First-principles data

Ru(0001) on TaC(001) (rock salt structure) | r2SCAN+rVV10 | interface separation energy: 3.94 J m-2 | work of adhesion (limited to the metal's work of cohesion): 3.94 J m-2 | Young–Dupré contact angle: 78 degrees | equilibrium interface separation deq: 2.18 angstrom